Simulation summary

orthorhombic La₂CoO₅ in Pnma was studied in HSE06, where its theoretical least direct gap equals 0.24 eV.
tetragonal Tl₂CdSnTe₄ in I4̄2m was studied in r2SCAN+rVV10, where its shear modulus equals 14.8 GPa, its Young's modulus equals 37.5 GPa, its Poisson ratio equals 0.27, its density equals 7.31 g/cm³, its hydrostatic bulk modulus equals 26.3 GPa and its universal anisotropy index equals 0.20.